Within rev-vdW-DF2, the reaction Al(acac)(CH3)* → Al(acac)* + CH3* on Mo(110) (acac: acetylacetonate) is found to have an Al–C distance in the transition state, breaking bond of 2.62 angstrom, a TS imaginary mode frequency with a frozen slab (absolute value) of 149 cm^-1, a net atomic Bader charges summed over the adsorbate in the transition state of -1.25 e and a zero-point energy correction to the forward activation energy of -0.07 eV. An O atom (neighbours Ga at 1.86 Å (which has 4 O), Zn at 1.90 Å (4 O), In at 2.10 Å (4 O); 2.7 Å from the defect) at an O vacancy (charge +1; the missing O was bonded to 2 In and 1 Zn; nearest metals Zn at 1.9 Å, In at 2.2 Å, In at 2.5 Å, Zn at 2.8 Å and Zn at 3.1 Å) in amorphous InGaZnO4 (cooled at 270 K/ps) was studied in r²SCAN (remark: a learned potential made the glass; this form is never the stable one in HSE06), where its N_s↑ − N_s↓ in the atom's PAW sphere equals 0.007 electrons and its p-electron spin moment of the atom within its PAW sphere equals 0.055 electrons. Within r2SCAN+rVV10, a surface C atom (bonded to 4 C; 0.7 Å below the surface's top heavy atom; one of 16 alike) of bare diamond(100), with symmetric dimers (2×1) is found to have a shortest C–C bond length of 1.51 angstrom and a maximum bond distance r_max(C–C) of 1.57 angstrom. a free-standing (110) film of 8 cation layers cut from polar orthorhombic (Pca21) HfO2 (polar axis c, with 3 HCl taken up on each face per 36 Å² cell) was studied in r2SCAN on r2SCAN+rVV10 geometries (remark: not checked against measurements), where its γ_surf (mean of both faces, relative to the crystal and free HCl at 0 K) equals -0.23 J/m², its total energy referenced to the bulk monoclinic (P21/c) crystal and isolated HCl molecules at T = 0 K equals -4.2 meV per cation, its bulk energy difference ΔE, parent phase minus monoclinic (P21/c) phase equals 61.7 meV per cation and its ΔE per adsorbed HCl with respect to the clean film (negative when adsorption is favored) equals -1.559 eV. The reaction Si-H* + SiH4 → Si-SiH3* + H2 (ligand exchange on a hydrogen-ended surface) on Si(100)-2×1 fully terminated by H–Si–Si–H dimers (simulation box cross-sectional area: 1.18 nm2) was studied in transition-state theory on r2SCAN+rVV10 (remark: not checked against measurements), where its common logarithm of the reaction rate in s⁻¹ per open site under 1 Torr of reactant gas at 100 °C equals -27.6, its common logarithm of the reaction rate in s⁻¹ per open site under 1 Torr of reactant gas at 200 °C equals -21.0, its common logarithm of the reaction rate in s⁻¹ per open site under 1 Torr of reactant gas at 300 °C equals -16.8, its common logarithm of the reaction rate in s⁻¹ per open site under 1 Torr of reactant gas at 400 °C equals -13.7, its log10(k/s⁻¹) from the adsorbed state at 100 °C equals -20.8 and its log10(k/s⁻¹) from the adsorbed state at 200 °C equals -13.9. H2S on α-cristobalite SiO2(101) with 2.4 trimethylsiloxy and 2.4 OH groups per nm² (molecular adsorption, coverage 0.61 nm⁻²) was studied in r2SCAN+rVV10 (remark: one of several forms of this termination), where its S-H(ads)···O hydrogen bond length (shortest, H···O) equals 2.15 angstrom and its largest adsorption-induced change in S-H bond length equals 0.007 angstrom. The band of the N-H stretch of weakly hydrogen-bonded NH bonded to two Si (9 modes per cell) on β-Si3N4(0001) with 6.0 NH2 and 6.0 NH per nm² (1.5 nm² cell) was studied in r2SCAN+rVV10 (remark: such values missed their lab check in r2SCAN+rVV10), where its intensity-weighted band center in the harmonic approximation equals 3394 cm^-1 and its harmonic wavenumber ν̃ of the deuterated analogue (D instead of H) equals 2479 cm^-1. the gas-phase dissociation SiH2(NHtBu)⁺ → SiH(NHtBu)⁺ + H was studied in ωB97M-V//ωB97X-D3(BJ) (remark: not checked against measurements), where its dissociation energy at 0 K equals 3.88 eV. the dissociation step *CHCHCCC → *CHCHC + *C2 on the (111) facet of NiSi terminated by both Ni and Si was studied in harmonic transition-state theory on r2SCAN+rVV10//rev-vdW-DF2 (remark: the same calculation in rev-vdW-DF2 missed its lab check on barriers; the surface itself rearranges), where its log10 of the forward rate coefficient in s⁻¹ at 200 °C equals -5.2, its log10 of the forward rate coefficient in s⁻¹ at 300 °C equals -1.9, its log10 of the forward rate coefficient in s⁻¹ at 400 °C equals 0.4 and its log10 of the reverse rate constant in s⁻¹ at 300 °C, per site at unit coverages equals -4.0. Within RPBE//rev-vdW-DF2, the surface ring cyclo[CCCH2CHCHCHCHCH] on Si-terminated IrSi(011) (in the setting with b < a < c) (remark: the same calculation in rev-vdW-DF2 missed its lab check) is found to have a formation energy referenced to gas-phase CH4 and H2 of 11.29 eV. In-substituted polar orthorhombic HfO2 with In on 6.25% of cation sites and 1.56% of the O sites vacant to compensate it ((111) film, equibiaxial strain -2%, one SQS realization, cell contents Hf30In2O63) was studied in r2SCAN+rVV10, where its density ρ equals 10.500 g cm⁻³ and its effective polar-mode frequency equals 320 cm^-1. Within ωB97X-D3(BJ), gaseous Fe(CO)3(SMe2)⁺ (doublet, cation of: tricarbonyl(dimethyl sulfide)iron) (remark: a ground state's spin is unsure) is found to have a minimum center–ligand bond length r(Fe–C) of 1.854 angstrom, a longest Fe(center)–C(ligand) distance of 1.881 angstrom, a Fe-S internuclear distance of 2.282 angstrom, a narrowest C–Fe–C angle of 89 degrees, a max. bond angle C-Fe-C of 179 degrees and a smallest C–Fe–S bond angle of 90 degrees.